Task: estimate the DFT-PBE result for monoclinic PdNi (C2/m, monoclinic).
Answer: magnetic moment 0.52 μB/atom

Q: What does DFT-PBEsol give for orthorhombic BaSrHf₂O₆ (Imm2, orthorhombic)?
A: The atomic volume is 13.9 Å³ per atom.